DFT results

[RPA@PBEsol//r2SCAN+rVV10] HF/β-Si₃N₄(0001) (adsorbed amount 0.7 nm⁻², surface groups before adsorption: 6.0 F/nm² and 6.0 NH/nm²), reaction HF(g) → HF(surface, split or whole), 1.50 nm² supercell (remark: not checked against measurements): mean reaction energy (from zero up to this coverage) = -0.24 eV
[rev-vdW-DF2//r2SCAN+rVV10] initially bare CoSi2(111), ending in a Si-Co-Si trilayer, after adsorbing 24.6 F per nm², reaction HF(g) → F(surface) + 1/2 H2(g), 1.10 nm² supercell (remark: not checked against measurements; a rebuilt layer, which a real surface needn't reach): mean reaction energy (from zero up to this coverage) = -1.12 eV
[rev-vdW-DF2//r2SCAN+rVV10] initially clean Pd(110) after adsorption of 14.0 Cl atoms per nm², reaction Cl(g) → Cl(surface), 0.86 nm² supercell (remark: r2SCAN+rVV10 missed its lab check; a rebuilt layer, which a real surface needn't reach; its electronic state is in doubt; r2SCAN+rVV10's magnetism here may be an artefact): mean reaction energy (from zero up to this coverage) = -2.71 eV
[rev-vdW-DF2//r2SCAN+rVV10] initially clean Cu(110) after adsorption of 8.4 I atoms per nm², reaction 1/2 I2(g) → I(surface), 0.72 nm² supercell (remark: r2SCAN+rVV10 missed its lab check; a rebuilt layer, which a real surface needn't reach): mean reaction energy (from zero up to this coverage) = -1.45 eV, mean reaction energy (from 5.6 per nm² up to this coverage) = -0.52 eV
[r2SCAN+rVV10] (010) face of orthorhombic NiSi (Pnma, b shortest), initially bare, with iodine adsorbed at an areal density of 7.1 atoms nm⁻², reaction I(g) → I(surface), 1.13 nm² supercell (remark: not checked against measurements; a rebuilt layer, which a real surface needn't reach; the starting surface has a lower form): mean reaction energy (from zero up to this coverage) = -2.62 eV
[rev-vdW-DF2//r2SCAN+rVV10] Cl-exchanged OH,H-co-terminated Si(100)-(2×1) (one OH and one H per dimer, every OH on the same side of the row) with 0.8 OH per nm² converted to Cl, reaction OH(surface) + HCl(g) → Cl(surface) + H2O(g), 1.18 nm² supercell (remark: r2SCAN+rVV10 missed its lab check on metals): mean reaction energy (from zero up to this coverage) = -0.21 eV
[RPBE//r2SCAN+rVV10] initially clean Mo(110) after adsorption of 4.8 N atoms per nm², reaction 1/2 N2(g) → N(surface), 0.84 nm² supercell (remark: r2SCAN+rVV10 missed its lab check): mean reaction energy (from zero up to this coverage) = -1.42 eV, mean reaction energy (from 3.6 per nm² up to this coverage) = -1.25 eV
[RPBE//r2SCAN+rVV10] initially clean m-HfO₂(-111) after O → 2 F exchange at 3.1 O sites per nm², reaction O(surface) + F2(g) → 2 F(surface) + 1/2 O2(g), 1.31 nm² supercell (remark: not checked against measurements): mean reaction energy (from zero up to this coverage) = -4.72 eV
[HSE06//r2SCAN+rVV10] hydroxylated monoclinic ZrO2(-111), with 4.5 bridging OH per nm², after replacing 0.8 OH per nm² by Cl, reaction OH(surface) + 1/2 Cl2(g) → Cl(surface) + 1/2 O2(g) + 1/2 H2(g), 1.33 nm² cell (remark: not checked against measurements): mean reaction energy (from zero up to this coverage) = 0.99 eV
[rev-vdW-DF2//r2SCAN+rVV10] rearranged form of fluorinated wurtzite ZnO(10-10), with F, after replacing 1.5 O per nm² by 2 F each, reaction O(surface) + F2(g) → 2 F(surface) + 1/2 O2(g), 1.34 nm² cell (remark: not checked against measurements; a rebuilt layer, which a real surface needn't reach): mean reaction energy (from zero up to this coverage) = -4.28 eV
[(RPA+rSE)@PBEsol//r2SCAN+rVV10] initially bare GaN(10-10), after adsorbing 2.0 HCl per nm², reaction HCl(g) → HCl(surface, split or whole), 0.99 nm² cell (remark: not checked against measurements): mean reaction energy (from zero up to this coverage) = -3.14 eV
[r2SCAN+rVV10] hydroxylated MgO(111), with 13.1 bridging OH per nm², after replacing 3.3 OH per nm² by Cl, reaction OH(surface) + HCl(g) → Cl(surface) + H2O(g), 0.92 nm² cell (remark: not checked against measurements): mean reaction energy (from zero up to this coverage) = -0.22 eV, mean reaction energy (from 1.1 per nm² up to this coverage) = -0.13 eV
[RPBE//r2SCAN+rVV10] initially clean Ru(0001) after adsorption of 11.9 F atoms per nm², reaction F(g) → F(surface), 0.76 nm² supercell (remark: r2SCAN+rVV10 missed its lab check): mean reaction energy (from zero up to this coverage) = -3.52 eV
[r2SCAN+rVV10] AlN(10-10), bare before modification, with each of 2.2 N per nm² replaced by 3 F, reaction N(surface) + 3/2 F2(g) → 3 F(surface) + 1/2 N2(g), 0.93 nm² supercell (remark: not checked against measurements): mean reaction energy (from zero up to this coverage) = -14.09 eV
[rev-vdW-DF2//r2SCAN+rVV10] OH-terminated α-cristobalite SiO₂(101) (4.9 single Si-OH per nm²) after uptake of 2.5 HF per nm², reaction HF(g) → HF(surface, split or whole), 1.63 nm² supercell (remark: not checked against measurements): mean reaction energy (from zero up to this coverage) = -0.99 eV, mean reaction energy (from 1.2 per nm² up to this coverage) = -1.02 eV
[rev-vdW-DF2//r2SCAN+rVV10] initially clean Al(100) after adsorption of 3.1 H atoms per nm², reaction 1/2 H2(g) → H(surface), 1.27 nm² supercell (remark: r2SCAN+rVV10 missed its lab check): mean reaction energy (from zero up to this coverage) = 0.04 eV, mean reaction energy (from 0.8 per nm² up to this coverage) = 0.02 eV
[rev-vdW-DF2//r2SCAN+rVV10] initially clean Pt(111) after adsorption of 15.0 Br atoms per nm², reaction HBr(g) → Br(surface) + 1/2 H2(g), 0.80 nm² supercell (remark: r2SCAN+rVV10 missed its lab check; a rebuilt layer, which a real surface needn't reach; r2SCAN+rVV10's magnetism here may be an artefact): mean reaction energy (from zero up to this coverage) = -0.47 eV
[RPBE//r2SCAN+rVV10] rearranged OH-terminated amorphous InGaZnO₄ with 0.9 OH/nm² replaced by F, reaction OH(surface) + 1/2 F2(g) → F(surface) + 1/2 O2(g) + 1/2 H2(g), 1.16 nm² supercell (remark: not checked against measurements; one patch of a glass that a learned potential made): mean reaction energy (from zero up to this coverage) = -0.82 eV
[r2SCAN+rVV10] Ir(111), with a quarter layer of O in fcc hollows (2×2), after adsorbing 11.8 Cl per nm², reaction HCl(g) → Cl(surface) + 1/2 H2(g), 1.02 nm² cell (remark: this method missed its lab check; a rebuilt layer, which a real surface needn't reach; r2SCAN+rVV10's magnetism here may be an artefact): mean reaction energy (from zero up to this coverage) = -0.18 eV
[RPBE//r2SCAN+rVV10] InP(110) slab with 8.2 HBr per nm² adsorbed on its originally bare surface, reaction HBr(g) → HBr(surface, split or whole), 1.47 nm² supercell (remark: r2SCAN+rVV10 missed its lab check on metals; a rebuilt layer, which a real surface needn't reach): mean reaction energy (from zero up to this coverage) = -0.85 eV, mean reaction energy (from 6.1 per nm² up to this coverage) = -0.63 eV
[RPBE//r2SCAN+rVV10] rearranged form of bare β-Ga2O3(010), after replacing 2.9 O per nm² by S, reaction O(surface) + 1/2 S2(g) → S(surface) + 1/2 O2(g), 1.37 nm² supercell (remark: not checked against measurements): mean reaction energy (from zero up to this coverage) = 0.44 eV
[r2SCAN+rVV10] O-covered TiN(100) at a coverage of 8.4 O atoms/nm², starting from the clean surface, reaction H2O(g) → O(surface) + H2(g), 0.71 nm² supercell (remark: not checked against measurements; a rebuilt layer, which a real surface needn't reach; the slab may be too thin): mean reaction energy (from zero up to this coverage) = -0.97 eV
[RPBE//r2SCAN+rVV10] monolayer MoS2, after adsorbing 11.5 O per nm², reaction H2O(g) → O(surface) + H2(g), 1.40 nm² cell (remark: not checked against measurements; a rebuilt layer, which a real surface needn't reach): mean reaction energy (from zero up to this coverage) = 1.44 eV
[rev-vdW-DF2//r2SCAN+rVV10] N-covered NiAl(110) at a coverage of 17.3 N atoms/nm², starting from the clean surface, reaction 1/2 N2(g) → N(surface), 0.92 nm² supercell (remark: r2SCAN+rVV10 missed its lab check; a rebuilt layer, which a real surface needn't reach): mean reaction energy (from zero up to this coverage) = -0.47 eV, mean reaction energy (from 13.0 per nm² up to this coverage) = -0.16 eV
[RPBE//r2SCAN+rVV10] initially bare Ge(100), with buckled dimers (p(2×2)), after adsorbing 4.7 HF per nm², reaction HF(g) → HF(surface, split or whole), 1.28 nm² cell (remark: r2SCAN+rVV10 missed its lab check on metals; a rebuilt layer, which a real surface needn't reach): mean reaction energy (from zero up to this coverage) = -0.71 eV, mean reaction energy (from 3.1 per nm² up to this coverage) = -0.01 eV
[rev-vdW-DF2//r2SCAN+rVV10] hydroxylated α-Al2O3(0001), with 15.3 bridging OH per nm², after adsorbing 0.7 HCl per nm², reaction HCl(g) → HCl(surface, split or whole), 1.37 nm² cell (remark: not checked against measurements): mean reaction energy (from zero up to this coverage) = -0.97 eV
[RPBE//r2SCAN+rVV10] Si₀.₅Ge₀.₅(100)-(2×1), with one Cl on each dimer atom, after replacing 1.6 Cl per nm² by F, reaction Cl(surface) + 1/2 F2(g) → F(surface) + 1/2 Cl2(g), 1.23 nm² supercell (remark: r2SCAN+rVV10 missed its lab check on metals; one random arrangement of the alloy): mean reaction energy (from zero up to this coverage) = -2.04 eV